the aqueous equilibrium [WO2(OH)2(H2O)2] + HF ⇌ [WO2F(OH)(H2O)2] + H2O was studied in ωB97M-V/SMD//B3LYP-D4 with no outer waters (remark: not checked against measurements, and ωB97M-V/SMD's mean absolute error on binding constants is 8.1 log units), where its decimal logarithm of the equilibrium constant K at 25 °C equals 7.1 and its ΔG°_rxn(25 °C) equals -40.8 kJ/mol. the aqueous equilibrium [WO3F(OH)]²⁻ + HF ⇌ [WO2F2(OH)2]²⁻ was studied in r2SCAN-D4/SMD//B3LYP-D4 with 12 explicit outer waters (remark: not checked against measurements, and ωB97M-V/SMD's mean absolute error on binding constants is 1.8 log units; a structure keeps a stray imaginary mode), where its decimal logarithm of the equilibrium constant K at 25 °C equals 4.9. the reaction [Zr(OH)₄(H₂O)₂] + C₃H₄O₄ ⇌ [Zr(C₃H₂O₄)(OH)₂(H₂O)₃] + H₂O in aqueous solution (ligand, in any protonation state: malonate) was studied in ωB97M-V/C-PCM//B3LYP-D4 with no outer waters (remark: not checked against measurements, and ωB97M-V/SMD's mean absolute error on binding constants is 8.1 log units), where its decimal logarithm of the equilibrium constant K at 25 °C equals 7.3. Within r2SCAN-D4/SMD//B3LYP-D4 with no outer waters, [Sb(OH)₆]⁻ + HF = [SbF(OH)₅]⁻ + H₂O (aqueous) (remark: not checked against measurements, and ωB97M-V/SMD's mean absolute error on binding constants is 8.1 log units) is found to have a decimal logarithm of the equilibrium constant K at 25 °C of 8.8.